Simulation summary

Task: estimate the LAK on r²SCAN geometries result for a Ga atom (bonded to 5 O; 3.37 Å from the defect) at an O vacancy holding two H (charge +2; as one H on metal and a hydroxyl; the missing O was bonded to 3 In and 1 Zn; nearest metals In at 2.0 Å, In at 2.3 Å, In at 2.4 Å, Zn at 2.4 Å and Zn at 3.0 Å) in amorphous InGaZnO4 (remark: such values missed their lab check; a learned potential made the glass).
Answer: quadrupole coupling C_Q of ⁷¹Ga -22.9 MHz